Simulation summary

formula, symmetry, system, theory, result
LuNiSi, I41md, on the lattice of CeNiSi, PBEsol+SOC, electronic density of states near the Fermi level (within about 0.2 eV) 0.676 states/eV per atom
Co3PtNi2, P2/m, -, TM, electronic density of states near the Fermi level (within about 0.2 eV) 0.861 states/eV per atom; spin polarization P close to the Fermi level -62.54 %; largest local magnetic moment (spin contribution) 1.841 μ_B